DFT results

Formula  Symmetry  Case  expt.  Functional  Remark  Result
B2 ruthenium aluminide  -  +3% biaxial strain in the (001) plane  -  CHGNet 0.3.0 (machine-learned potential)  -  lowest optical phonon at the zone centre (negative if imaginary) 150.8 cm⁻¹
NbTa₂TiC₄  Cmmm, no. 65  -0.8% biaxial strain in the (001) plane  -  DFT-LDA  -  volume 10.5 Å³/atom
Al₃AsSb₂  P3m1, no. 156  +1.5% uniaxial strain along [11-20]  -  DFT (PBE)  -  volume 28.2 Å³/atom
InTlNa₂  F4̄3m, no. 216  -  -  DFT (PBE)  -  calculated band gap 0.00 eV
Ni₂LaGe₂  I4/mmm, no. 139  -  -  PET-OMat-S (machine-learned potential)  -  volume 17.5 Å³/atom
Cd₄KP₃  R3̄m, no. 166  -  -  PET-OMat-S (machine-learned potential)  without LO-TO splitting  highest zone-center phonon frequency 258 cm-1
Li₃TlH₈N₄  I4̄, no. 82  -  -  DFT (PBEsol)  -  calculated band gap 1.67 eV
CuScPCl  R3m  on the lattice of CuScAsCl  -  vdW-DF  -  mean Fermi velocity 1.832 10⁵ m/s; largest spin moment on one atom 0.000 μB
Zn₃MgO₄  Amm2, no. 38  -3% uniaxial strain along [010]  -  DFT (PBE)  doubtful  mean electronic relative permittivity 4.195; long-wavelength refractive index (mean over directions) 2.048
GaInSSe  Cm, no. 8  -  -  PBE+D3(BJ)  -  volume 23.2 Å³/atom
Al₂TeSe  -  atomically thin sheet  -  DFT (PBEsol)  doubtful  ionization energy 5.35 eV
3C-silicon carbide  F4̄3m, no. 216  -1% uniaxial strain along [001]  -  DFT (PBEsol)  -  energy relative to the unstrained cell 1.014 meV/atom; uniaxial stress, positive in tension -3.060 GPa
TiNbSnSrO₆  F4̄3m, no. 216  -  -  r2SCAN+rVV10  -  density of states within about 0.2 eV of the Fermi level 0.263 states/eV per atom
AlC₂  P6/mmm, no. 191  on the lattice of AlB2  -  DFT (r2SCAN)  -  density of states within about 0.2 eV of the Fermi level 0.363 states/eV per atom; mean Fermi velocity 9.513 10⁵ m/s
LaLuO₃ (lanthanum lutetium oxide)  C2/m, no. 12  +0.75% uniaxial strain along [010]  -  MACE-MPA-0 (machine-learned potential)  -  volume 14.8 Å³/atom
Cd₄TeSe₂S  P4̄2m, no. 111  -  -  DFT (r2SCAN)  -  volume 29.5 Å³/atom
Y2ScInN4  I-4m2  +3% biaxial strain in the (001) plane  -  DFT (PBE)  -  lowest optical phonon at the zone centre (negative if imaginary) -145.1 cm⁻¹
Cd₃SSeTe  Imm2, no. 44  -  -  TPSS  doubtful: it includes the strain energy of another functional's geometry  formation energy -0.52 eV/atom
MoZr₂N₃  P3̄m1, no. 164  -1.6% uniaxial strain along [0001]  -  DFT (PBEsol)  -  lattice constant a 3.199 Å; lattice constant c 7.450 Å; density 8.057 g/cm³; mean distance to the nearest neighbour 2.212 Å; shortest distance from Zr to its first shell of neighbours 2.219 Å; longest distance from Zr to its first shell of neighbours 2.272 Å
Co₇Ti₄Ge₆  Im3̄m, no. 229  at 1.5 GPa  -  DFT (PBE)  -  volume 13.1 Å³/atom
ZrWSb₂Cl₂  P6̄m2, no. 187  -  -  rev-vdW-DF2  -  density 7.177 g/cm³; mean distance to the nearest neighbour 2.706 Å; lattice constant a 3.297 Å; lattice constant c 14.48 Å; mean distance from the Zr site to its 6 nearest neighbours 2.589 Å
CuTe₂I  P2₁/c, no. 14  +4.5% shear strain between [001] and [010]  -  r2SCAN+D3(BJ)  -  mean distance to the nearest neighbour 2.555 Å; shortest distance from Cu to its first shell of neighbours 2.535 Å; longest distance from Cu to its first shell of neighbours 2.651 Å
Ba2AlSbO6  P4/mmm  -  -  HSEsol  -  calculated band gap 1.82 eV
Cu₂NiCo  P3m1, no. 156  -  -  DFT (PBE)  doubtful: it includes the strain energy of another functional's geometry  formation energy 0.04 eV/atom
WSnO₅  Pm, no. 6  -1% biaxial strain in the (001) plane  -  DFT (PBEsol)  -  volume 13.4 Å³/atom
Co₂Si (dicobalt silicide)  P6̄2m, no. 189  -  -  DFT (PBEsol)  -  density of states within about 0.2 eV of the Fermi level 0.897 states/eV per atom; spin polarisation near the Fermi level -45.98 %; largest spin moment on one atom 1.034 μB
ZrTiO₄ (zirconium titanate)  P4̄m2, no. 115  at 5 GPa  -  DFT (PBEsol)  -  change in volume -2.580 %
Se (selenium)  P3₁21, no. 152  +2% biaxial strain in the (0001) plane  unstrained Se (hexagonal (grey, metallic), P3121): static permittivity 8.5 (at 3.3 cm wavelength)  PBE+D3(BJ)  doubtful  static dielectric constant 21.4
Sc7BN8  Cmmm  -  -  PET-OMAD-S (machine-learned potential)  without LO-TO splitting  highest zone-center phonon frequency 694 cm-1
MnCdTe₂  Pmn2₁, no. 31  -  -  DFT-LDA  not the ground state  volume 31.5 Å³/atom
hexagonal gallium nitride  -  +2.4% uniaxial strain along [1-100]  -  optB88-vdW  -  energy relative to the unstrained cell 5.333 meV/atom; uniaxial stress, positive in tension 6.167 GPa
TiSi₂C₃  P3m1, no. 156  -2.25% biaxial strain in the (0001) plane, other dimensions held  -  DFT-LDA  -  hole mass (harmonic mean over directions) 0.688 m_e; energy relative to the unstrained cell 19.13 meV/atom; mean in-plane stress, positive in tension -12.85 GPa